DFT results

With transition-state theory on rev-vdW-DF2//r2SCAN+rVV10, we obtain for MoO2Br2 adsorbed on a full inhibitor layer of acetic acid (bound by AcOH + NH2* → C2H3O2* + NH3; 4.3 per nm²) on amorphous Si3N4 with 4.3 NH2 and 4.3 NH per nm² (1.16 nm² cell) (remark: not checked against measurements; one patch of a glass that a learned potential made; the slab has a lower form; with estimated vibrations) a k$_B$ T² d ln k$_{des}$/dT for molecular desorption at 400 °C of 0.75 eV, a log10 of the molecular desorption rate constant in s⁻¹ at 250 °C of 10.5, a log10 of the molecular desorption rate constant in s⁻¹ at 400 °C of 12.1 and a log10 of the molecular desorption rate constant in s⁻¹ at 550 °C of 13.1.
With transition-state theory on rev-vdW-DF2//r2SCAN+rVV10, we obtain for MoCl5 adsorbed on a full inhibitor layer of ethanol (bound by EtOH + OH* → C2H5O* + H2O; 3.4 per nm²), less one molecule per cell, on amorphous MoO3 with 4.1 OH per nm² (a model of molybdenum's native oxide) (1.46 nm² cell) (remark: not checked against measurements; one patch of a glass that a learned potential made; with estimated vibrations) a k$_B$ T² d ln k$_{des}$/dT for molecular desorption at 400 °C of 1.26 eV, a log10 of the molecular desorption rate constant in s⁻¹ at 250 °C of 6.3, a log10 of the molecular desorption rate constant in s⁻¹ at 400 °C of 9.0 and a log10 of the molecular desorption rate constant in s⁻¹ at 550 °C of 10.7.
Calculations on tetrakis(tert-butoxo)hafnium adsorbed on a-TiO$_2$ with a surface OH coverage of 4.1 per nm² (1.46 nm² cell) with transition-state theory on rev-vdW-DF2//r2SCAN+rVV10 (remark: not checked against measurements; crowded by its periodic images; one patch of a glass that a learned potential made) yield a k$_B$ T² d ln k$_{des}$/dT for molecular desorption at 250 °C of 1.90 eV, a log10 of the molecular desorption rate constant in s⁻¹ at 150 °C of -0.7, a log10 of the molecular desorption rate constant in s⁻¹ at 250 °C of 3.7, a log10 of the molecular desorption rate constant in s⁻¹ at 350 °C of 6.6 and a log10 of the molecular desorption rate constant in s⁻¹ at 450 °C of 8.7.
Calculations on 1,3-diisopropylimidazol-2-ylidene adsorbed on TiN (100), bare (1.16 nm² cell) with transition-state theory on rev-vdW-DF2//r2SCAN+rVV10 (remark: not checked against measurements; crowded by its periodic images) yield a k$_B$ T² d ln k$_{des}$/dT for molecular desorption at 250 °C of 1.47 eV, a log10 of the molecular desorption rate constant in s⁻¹ at 150 °C of 0.3, a log10 of the molecular desorption rate constant in s⁻¹ at 250 °C of 3.7, a log10 of the molecular desorption rate constant in s⁻¹ at 350 °C of 5.9 and a log10 of the molecular desorption rate constant in s⁻¹ at 450 °C of 7.5.